DFT results

1. BaPdS2 (Cmcm), -3% biaxial strain in the (001) plane: PBEsol+DMFT largest lasting moment of a d shell in the paramagnet 0.014 μB, largest instantaneous moment of a d shell 0.790 μB
2. MoRu4Ge3 (I4/mmm): PBEsol+DMFT largest lasting moment of a d shell in the paramagnet 0.928 μB, largest instantaneous moment of a d shell 1.953 μB, mass enhancement of the quasiparticles 1.601
3. Co2 Fe2 Pd3 (R3m, no. 160): PBEsol+DMFT largest lasting moment of a d shell in the paramagnet 2.544 μB, largest instantaneous moment of a d shell 2.792 μB
4. TiFeCoGe (F-43m): PBEsol+DMFT largest lasting moment of a d shell in the paramagnet 0.615 μB, largest instantaneous moment of a d shell 1.745 μB, mass enhancement of the quasiparticles 1.904
5. Fe1 Ir3 (P6<sub>3</sub>/mmc, no. 194): PBEsol+DMFT (remark: not the ground state) largest lasting moment of a d shell in the paramagnet 1.341 μB, largest instantaneous moment of a d shell 2.237 μB, mass enhancement of the quasiparticles 1.733
6. Zr6PdBi2 (P-62m): PBEsol+DMFT largest lasting moment of a d shell in the paramagnet 0.000 μB, largest instantaneous moment of a d shell 0.887 μB, mass enhancement of the quasiparticles 1.002
7. Al1 C2 Ti1 W2 (P6<sub>3</sub>/mmc, no. 194), under biaxial strain of -1.5% in the (0001) plane: PBEsol+DMFT largest lasting moment of a d shell in the paramagnet 0.030 μB, largest instantaneous moment of a d shell 1.511 μB, mass enhancement of the quasiparticles 1.011
8. Co4Ga (I4/m): PBEsol+DMFT largest lasting moment of a d shell in the paramagnet 0.559 μB, largest instantaneous moment of a d shell 1.529 μB, mass enhancement of the quasiparticles 1.938
9. Cs<sub>2</sub>MnCl<sub>4</sub> (cesium tetrachloromanganate(II)) (I4/mmm, no. 139): PBEsol+DMFT (remark: not the ground state) largest lasting moment of a d shell in the paramagnet 4.872 μB, largest instantaneous moment of a d shell 4.885 μB
10. TaZrTi2O8 (P422): PBEsol+DMFT (remark: doubtful: the run may have ended in a false, metastable or unconverged electronic or spin state) largest lasting moment of a d shell in the paramagnet 0.159 μB, largest instantaneous moment of a d shell 1.119 μB, mass enhancement of the quasiparticles 1.028
11. Al2 Fe1 Mn4 O1 (P-3m1, no. 164): PBEsol+DMFT largest lasting moment of a d shell in the paramagnet 3.139 μB, largest instantaneous moment of a d shell 3.432 μB
12. As1 Co3 P2 Sc6 (C2, no. 5): PBEsol+DMFT largest lasting moment of a d shell in the paramagnet 0.255 μB, largest instantaneous moment of a d shell 1.432 μB, mass enhancement of the quasiparticles 1.288
13. Cl1 I1 Ni1 O2 Sr2 (I4mm, no. 107): PBEsol+DMFT largest lasting moment of a d shell in the paramagnet 1.838 μB, largest instantaneous moment of a d shell 1.883 μB
14. Rb2AgRuF6 (Fm-3m): PBEsol+DMFT largest lasting moment of a d shell in the paramagnet 0.967 μB, largest instantaneous moment of a d shell 1.242 μB
15. Hf1 Nb1 S1 Te3 (P3m1, no. 156): PBEsol+DMFT largest lasting moment of a d shell in the paramagnet 0.374 μB, largest instantaneous moment of a d shell 1.764 μB, mass enhancement of the quasiparticles 1.202
16. Al1 Co2 Fe1 (Fm-3m, no. 225), under biaxial strain of +1.6% in the (110) plane: PBEsol+DMFT largest lasting moment of a d shell in the paramagnet 2.553 μB, largest instantaneous moment of a d shell 2.768 μB
17. Cr1 Cs2 Cu2 Te4 (C2/m, no. 12): PBEsol+DMFT largest lasting moment of a d shell in the paramagnet 3.525 μB, largest instantaneous moment of a d shell 3.716 μB
18. Al2NbB4 (Immm): PBEsol+DMFT largest lasting moment of a d shell in the paramagnet 0.114 μB, largest instantaneous moment of a d shell 1.673 μB, mass enhancement of the quasiparticles 1.060
19. Co1 Ni5 Ti1 (I4mm, no. 107): PBEsol+DMFT largest lasting moment of a d shell in the paramagnet 1.211 μB, largest instantaneous moment of a d shell 1.722 μB, mass enhancement of the quasiparticles 2.413
20. Ti3Sn (Pm-3m), -2.4% biaxial strain in the (110) plane: PBEsol+DMFT largest lasting moment of a d shell in the paramagnet 0.380 μB, largest instantaneous moment of a d shell 1.701 μB, mass enhancement of the quasiparticles 1.329
21. Fe2 Ir5 Ni2 Si1 (P4/mmm, no. 123): PBEsol+DMFT largest lasting moment of a d shell in the paramagnet 1.200 μB, largest instantaneous moment of a d shell 2.149 μB, mass enhancement of the quasiparticles 1.869
22. Mo1 Te4 Ti1 (P2/m, no. 10): PBEsol+DMFT largest lasting moment of a d shell in the paramagnet 0.567 μB, largest instantaneous moment of a d shell 1.927 μB, mass enhancement of the quasiparticles 1.342
23. CrAs<sub>2</sub> (chromium diarsenide) (Pa-3, no. 205): PBEsol+DMFT largest lasting moment of a d shell in the paramagnet 3.233 μB, largest instantaneous moment of a d shell 3.470 μB
24. inverse Heusler Mn<sub>2</sub>CoGe: PBEsol+DMFT largest lasting moment of a d shell in the paramagnet 2.789 μB, largest instantaneous moment of a d shell 3.110 μB